Simulation summary

According to DFT-r2SCAN, orthorhombic Cu1 Rh1 S4 Sn1 (space group Imma, #74) has a mass density of 5.25 g/cm³, a decomposition energy ΔEd (compound minus competing phases) of -62 meV/atom and a cohesive energy of 4.08 eV/atom.
According to vdW-DF-cx, rhombohedral Bi2 Ca1 Te4 (space group R-3m, #166) has a mass density of 6.87 g/cm³ and a decomposition energy ΔEd (compound minus competing phases) of 23 meV/atom.
At the r2SCAN+rVV10 level, tetragonal Bi1 Ga1 Sn2 (space group I-42d, #122) shows a mass density of 6.44 g/cm³, a decomposition energy ΔEd (compound minus competing phases) of 52 meV/atom, a cohesive energy of 3.08 eV/atom and a D(EF) of 0.09 per eV per atom.
At the DFT-r2SCAN level, orthorhombic Mg1 O6 Pt3 (space group Cmmm, #65) shows a mass density of 10.46 g/cm³ and a cohesive energy of 4.71 eV/atom.
According to DFT-r2SCAN, tetragonal Cu1 Ga1 Mg2 S4 (space group I-42m, #121) has a mass density of 3.13 g/cm³, a decomposition energy ΔEd (compound minus competing phases) of 38 meV/atom and a cohesive energy of 3.90 eV/atom.
At the r2SCAN+rVV10 level, orthorhombic Li1 Lu2 Te3 (space group Immm, #71) shows a mass density of 7.59 g/cm³, a decomposition energy ΔEd (compound minus competing phases) of 17 meV/atom, a cohesive energy of 4.43 eV/atom and a D(EF) of 0.32 per eV per atom.
According to DFT-r2SCAN, monoclinic HgMoO4 (mercuric molybdate) (space group C2/c, #15) has a mass density of 7.24 g/cm³, a decomposition energy ΔEd (compound minus competing phases) of -63 meV/atom and a cohesive energy of 4.49 eV/atom.
According to DFT-r2SCAN, triclinic Ge4 Na1 O13 Pr3 (space group P-1, #2) has a mass density of 5.55 g/cm³ and a decomposition energy ΔEd (compound minus competing phases) of -5 meV/atom.